Calculated properties

- ZrS₃ in Cmcm, No. 63, uniaxial strain ε = +1% along [001]: EV93 average electron effective mass 0.83 mₑ
- SbPSe₄ in P1̄, No. 2: r2SCAN+D3(BJ) average electron effective mass 0.37 mₑ
- Ag₂CuPO₄ in P1, No. 1: r2SCAN average electron effective mass 0.93 mₑ
- H₂AlCl₅ in P1, No. 1: HSE06+D3 average electron effective mass 0.50 mₑ
- Cs₃AuGe₄ in Pmmn, No. 59, -1.5% uniaxial deformation along [010], cell otherwise fixed: PBEsol average electron effective mass 0.93 mₑ
- Sb₂O₃ in P2₁/m, No. 11, at 2 gigapascals: rev-vdW-DF2 (remark: doubtful) average electron effective mass 0.65 mₑ
- Cs2TlAlCl6 in Fm-3m, -0.75% biaxial strain in the (111) plane: r2SCAN (remark: doubtful) average electron effective mass 0.44 mₑ
- Pb₂B₂SiO₇ in P4̄2₁m, No. 113: SCAN average electron effective mass 1.04 mₑ
- SrSn₂NiF₈ in P2/m, No. 10: r2SCAN average electron effective mass 0.90 mₑ
- CsTlLi₂Br₄ in I4̄2m, No. 121: PBEsol average electron effective mass 0.54 mₑ
- AlB₂P₂Sb in P3m1, No. 156: MS2 average electron effective mass 0.36 mₑ
- C₁₆H₈N₂ in P1̄, No. 2, at 2 gigapascals: SCC-DFTB+LJ (tight binding) (remark: doubtful) average electron effective mass 7.05 mₑ
- AlB₂N₃ in C2/m, No. 12, at 1 gigapascals: r2SCAN+rVV10 average electron effective mass 0.65 mₑ
- C₁₃H₁₇F₂N₅O₂Pt in P1̄, No. 2: r2SCAN+D3(BJ) (remark: doubtful) average electron effective mass 2.90 mₑ
- MgHg₂ZnTe₄ in Pmm2, No. 25, -3% uniaxial deformation along [001], cell otherwise fixed: r2SCAN average electron effective mass 0.08 mₑ
- SnHgSe2 in I-42d: LDA average electron effective mass 0.37 mₑ
- AgHf2N3 in P-3m1: HSE06 average electron effective mass 0.54 mₑ
- InGe₃O₆H₃ in R3m, No. 160: r2SCAN average electron effective mass 1.27 mₑ
- Cd5Zn2S6Se in R3m, -3% uniaxial strain along [0001]: PBEsol average electron effective mass 0.12 mₑ
- CoBiS₃ in C2/m, No. 12: r2SCAN+rVV10 average electron effective mass 0.24 mₑ
- FeTeCl7 in P1, at 8 GPa: r2SCAN+D3(BJ) (remark: doubtful) average electron effective mass 3.65 mₑ
- C₁₄H₈Hg₂I₄S₆ in P1̄, No. 2: rVV10 average electron effective mass 1.95 mₑ
- GaBN₂ in P3m1, No. 156, biaxially strained by -2% in the (0001) plane: LDA (remark: doubtful) average electron effective mass 0.52 mₑ
- GaAlP₂ in Cm, No. 8: PBEsol (remark: doubtful) average electron effective mass 0.31 mₑ
- C7H3ClN2O2 in P-1, +0.75% biaxial strain in the (001) plane: rVV10 (remark: doubtful) average electron effective mass 7.20 mₑ
- wurtzite CdSe in P6₃mc, No. 186, uniaxial strain ε = -1.2% along [11̄00]: OFR2 average electron effective mass 0.08 mₑ; vs measured: unstrained CdSe (P63mc): electron mass = 0.13 m_e (at Γ)
- CaZrO₃ in R3̄c, No. 167: PBEsol average electron effective mass 0.69 mₑ
- SiGe5N8 in Pm, +3.6% shear strain between [001] and [010]: r2SCAN average electron effective mass 0.29 mₑ
- Sc₂VAsO₈ in I4̄, No. 82, uniaxial strain ε = +1% along [001]: HSE06 average electron effective mass 3.17 mₑ
- K3Rb3H4F2 in C2: BEEF-vdW average electron effective mass 0.67 mₑ
- Sc₃In₂Ga₂N₇ in R3m, No. 160: r2SCAN average electron effective mass 0.53 mₑ
- TeAsI in P21/m: r2SCAN+D3(BJ) average electron effective mass 0.24 mₑ